Simulation summary

According to GGA-PBE, rhombohedral B5As2Sb3 (R3m, rhombohedral) has an electron band mass of 0.32 mₑ.
According to LDA, YGe3 (Cmcm) (-3% biaxial strain in the (001) plane) has a mean density of states in a window of roughly ±0.2 eV centred on E_F of 0.294 states/eV per atom, a strain energy per atom of 18.07 meV/atom and an average in-plane stress (tensile positive) of -5.162 GPa.
At the r²SCAN level, orthorhombic Ga4As3Sb (Pmm2, orthorhombic) shows a theoretical minimum direct energy gap of 0.444 eV. When GaAs0.75Sb0.25 (alloy, F-43m) is measured, the band gap is 1.08 eV (film, 300 K, photoemission).
At the PET-OMat-S (machine-learned potential) level, wurtzite CuCl (-1.5% biaxial strain in the (0001) plane) shows a strain energy per atom of 1.625 meV/atom and an average in-plane stress (tensile positive) of -0.875 GPa.
At the CHGNet 0.3.0 (machine-learned potential) level, In3Ga2As5 (I-4m2) (-0.5% biaxial strain in the (100) plane) shows an average volume per atom of 27.2 A^3/atom.
According to PBE+D3, monoclinic Ga4PAsSb2 (Pm, monoclinic) (+1.2% uniaxial strain along [100]) has a strain energy per atom of 0.765 meV/atom and a tension-positive uniaxial stress of 0.805 GPa.
At the GGA-PBEsol level, ZnC2Se2 (Pc) (at 6 GPa) shows an a-axis lattice constant of 4.916 Å, a b-axis length of 4.357 Å, a unit-cell parameter c of 6.709 Å, a ρ_calc of 5.905 g/cm^3, a mean distance to the closest neighbouring atom of 1.799 Å and a minimum first-shell coordination distance d_min of Se of 1.903 Å.
At the rSCAN level, a free-standing 2D crystal of TiSSe shows a theoretical band-gap energy of 0.74 eV.
At the GGA-PBE level, Sr4HgSnS6 (P-3m1) shows a ρ_calc of 4.525 g/cm^3, a mean distance to the closest neighbouring atom of 2.962 Å, an a-axis lattice constant of 4.240 Å, a unit-cell parameter c of 20.32 Å and a mean distance d_avg of the 6 nearest atoms from the Sr site of 3.007 Å.
At the PBE0@PBE level, tetragonal Zn3SeTe2 (I-4m2, tetragonal) (-1.2% uniaxial strain along [001]) shows a theoretical band-gap energy of 2.73 eV.
According to PET-OMAD-S (machine-learned potential), InGa2AlSb4 (Pmm2) (-1.6% biaxial strain in the (001) plane) has an average volume per atom of 29.7 A^3/atom.
According to SevenNet-0+D3(BJ) (machine-learned potential), HfSn3S7Se (Pm) (-1% uniaxial strain along [100]) has an average volume per atom of 22.2 A^3/atom.
According to GGA-PBE, Hf2Zr2C3N (R-3m) (+2.4% biaxial strain in the (0001) plane) has a mean density of states in a window of roughly ±0.2 eV centred on E_F of 0.161 states/eV per atom, a strain energy per atom of 22.74 meV/atom and an average in-plane stress (tensile positive) of 11.65 GPa.
According to GGA-PBEsol, hexagonal Pd6Ge2Si (P-6, hexagonal) (+0.5% biaxial strain in the (0001) plane) has a theoretical band-gap energy of 0.00 eV.
At the r²SCAN level, Sn (Ia-3) shows a mean density of states in a window of roughly ±0.2 eV centred on E_F of 0.238 states/eV per atom.
According to PET-OMat-S (machine-learned potential), cubic PbTlLi2 (Fm-3m, cubic) (on the lattice of Li2CdPb) has a polycrystalline shear modulus in the Voigt-Reuss-Hill approximation of 19.91 GPa, a polycrystalline Young's modulus (Hill) of 51.10 GPa, an elastic modulus C11 of 64.87 GPa, an elastic modulus C12 of 26.55 GPa, an elastic modulus C44 of 20.42 GPa and a Poisson's ratio (Hill) of 0.283.
According to HSE06@PBE, monoclinic HfSn2GeN4 (Cm, monoclinic) has a theoretical band-gap energy of 1.74 eV.
According to MACE-MPA-0 (machine-learned potential), CoSb6Te2 (P-62m) has an average volume per atom of 27.2 A^3/atom.
According to HSE06@PBE, 3C-SiC (F-43m) has a theoretical band-gap energy of 2.28 eV. In experiments on it, the band gap is 2.42 eV (zincblende, 300 K, indirect).
At the GGA-PBEsol level, tetragonal InLiCs2Cl6 (P4/mmm, tetragonal) shows a hole conductivity effective mass (directional harmonic mean) of 1.742 mₑ.
At the SevenNet-0 (machine-learned potential) level, NiSb3 (Im-3) shows a K_0 of 76 GPa.
According to SCAN, Cu2PbO2 (C2/c) (-1.5% biaxial strain in the (010) plane) (remark: doubtful) has a hole conductivity effective mass (directional harmonic mean) of 1.315 mₑ.
At the MACE-MPA-0 (machine-learned potential) level, orthorhombic Ni5Zr3Si8 (Pmm2, orthorhombic) (at 2 GPa) shows an average volume per atom of 13.7 A^3/atom.
At the WC level, tetragonal Mg2Ag2CS (P4mm, tetragonal) (on the lattice of Na2Mg2CS) shows a theoretical band-gap energy of 0.40 eV.